Simulation summary

Within r2SCAN, monoclinic GaAl2P3 in Cc is found to have a net spin moment of 0.0 μ_B/atom.
Within r2SCAN, HfVMo in Imma is found to have a shear modulus of 53 GPa and an E-modulus of 146 GPa.
tetragonal KAgO in I4/mmm was studied in HSE06, where its calculated smallest direct band-gap energy Eg,dir equals 2.94 eV.
Within HSE06+D3, monoclinic copper germanium sulphide is found to have a mean atomic volume of 18 Å³ per atom.
a tetragonal Cu4Au3Al(113) slab in P4/mmm was studied in r2SCAN, where its E_vac − EF equals 4.8 eV.
Within r2SCAN, the neutral Se vacancy (VSe) in rhombohedral thallium bismuth diselenide in R-3m (Se-rich) is found to have a defect formation enthalpy ΔHf of 2.0 eV.
Within r2SCAN, a hexagonal UCoGa(11-21) slab in P-62m is found to have a hydrogen adsorption energy calculated with the r²SCAN functional of -0.69 eV, a nitrogen adsorption energy calculated with the r²SCAN functional of -1.81 eV and an E_ads(H) − E_ads(N) (r2SCAN) of 1.12 eV.
Mg2InTaO6 in R3 was studied in HSE06, where its calculated smallest direct band-gap energy Eg,dir equals 5.64 eV and its calculated Eg (with SOC) equals 5.49 eV.
hexagonal UIrSn in P-62m was studied in r²SCAN+rVV10, where its formation energy from the elements equals -0.6 eV atom⁻¹.
a rhombohedral LiGdTe2(10-17) slab in R-3m was studied in r2SCAN, where its surface energy per unit area equals 0.3 J/m².
The (100) surface of HfMnSi2 in Pbam was studied in r2SCAN, where its E_vac − EF equals 3.8 eV.
hexagonal YZnSn in P6_3/mmc was studied in r²SCAN+rVV10, where its formation energy from the elements equals -0.7 eV atom⁻¹.
Within r2SCAN, K2AgNbS4 in Fddd is found to have an optical dielectric constant calculated with r2SCAN of 4.23.
Within r²SCAN+rVV10, a monoclinic HfZr4O(71-1) slab in C2/c is found to have an E_vac − EF of 3.5 eV.
an orthorhombic CsErZnTe3(010) slab in Cmcm was studied in r2SCAN, where its surface energy per unit area equals 0.2 J/m².
mullite-type Bi2Al4O9 was studied in r2SCAN, where its self-trapped hole (STH) level above Ev equals 1.73 eV and its energy gain upon hole self-trapping equals 0.549 eV.
Within r2SCAN, A15 Nb3Bi is found to have a mean atomic volume of 19 Å³ per atom.
cubic triiron silicide in Fm-3m was studied in r2SCAN, where its theoretical density equals 7.31 g/cm^3, its formation energy with respect to competing phases equals 15 meV per atom, its E_coh per atom equals 4.87 eV atom⁻¹ and its N(EF) equals 0.69 per eV per atom. Measurements on Fe3Si (Fm-3m) find a density of 7.191 g/cm³ (single crystal, 293 K).
cubic dimagnesium silicide in Fm-3m was studied in r2SCAN, where its shallow-acceptor binding energy (hydrogenic effective-mass model) equals 15.5 meV, its acceptor Bohr radius equals 23.7 Å, its hydrogenic donor binding energy equals 10.2 meV, its aB* of a hydrogen-like donor equals 35.7 Å and its static dielectric constant for point-charge screening equals 19.5.
Within derived from HSE06, and from the study of self-trapping (r²SCAN, with the carrier's self-interaction removed), with any spin-orbit correction, orthorhombic ZrSnO4 in Cmmm is found to have a calculated Eg (incl. any SOC shift) − STH level depth of 2.45 eV.
Within r2SCAN, cubic Fe3Sn7 in Im-3m is found to have a net spin moment of 0.0 μ_B/atom.
Within r2SCAN, a L21 AgAuZn2(111) slab is found to have an E_vac − EF of 4.2 eV.
a trigonal La2GdO3(0001) slab in P-3m1 was studied in r2SCAN, where its surface energy per unit area equals 1.0 J/m².
Ta3NbCo2 in Imma was studied in r2SCAN (remark: the magnetic order is undecided), where its net spin moment equals 0.0 μ_B/atom.